Calculated properties

crystal & symmetry & case & theory & remark & result \\
\hline
La4NP2Bi & Cmcm & - & GGA-PBEsol & - & cell length a 4.181 angstrom; lattice constant b 14.64 angstrom; cell length c 14.61 angstrom; calculated density 6.243 g/cc; mean NN distance 2.686 angstrom; mean Bi–neighbor distance (6 nearest neighbors) 3.446 angstrom \\
Y3ScO6 & R-3 & - & M06-SX & - & calculated width of the largest electronic gap close to E$_F$ 6.361 eV; calculated energy gap between occupied and unoccupied states 6.361 eV \\
orthorhombic NiSiTa & No. 62 & neutral Si antisite on the Ni site (SiNi), relative to the pure elements, supercell of 24 atoms & GGA-PBEsol & - & E$_{form}$ 1.06 eV \\
NaCdSbS3 & C2/c & (001) surface, 16.5 Å film & HISS & - & calculated E$_g$ (direct) 3.233 eV \\
orthorhombic AsCdPSi & No. 24 & - & PET-OMAD-S (machine-learned potential) & - & enthalpy of formation -0.15 eV atom⁻¹ \\
orthorhombic AgAl$_2$Cu$_2$Pt$_3$ & No. 47 & neutral Cu antisite on the Al site (CuAl), relative to the pure elements, supercell of 32 atoms & r2SCAN+D3(BJ)+SOC & doubtful: it includes the strain energy of another functional's geometry & E$_{form}$ 1.40 eV \\
rhombohedral HfP$_2$Sc & No. 166 & - & PET-MAD-S 1.6 (machine-learned potential) & - & minimum optical phonon frequency ω$_{min}$ at the Γ point (imaginary modes negative) 146.0 cm⁻¹ \\
Ta3VN4 & P-6m2 & (11-20) surface, 4.3 Å film & GGA-PBEsol & - & WF 4.08 eV \\
Fe2CoPt2Ni & P4mm & (110) surface, 7.5 Å film & EAM (force field) & - & γ$_{surf}$ 2.43 J m⁻² \\
Hf2Ta2S3Se5 & Pm & - & rev-vdW-DF2 & - & DOS within ~0.4 eV of E$_F$ 0.358 states/eV per atom \\
monoclinic HfLaN$_3$Nb & No. 11 & - & GGA-PBEsol & - & DOS within ~0.4 eV of E$_F$ 0.334 states/eV per atom \\
rhombohedral Nb$_2$W$_5$ (0001) surface & No. 166 & 6.4 Å slab & PBEsol+DMFT & - & largest long-lived d-shell local moment in the paramagnetic state 0.000 μ_B; maximum instantaneous local moment of a d shell 1.704 μ_B; quasiparticle mass enhancement 1.016 \\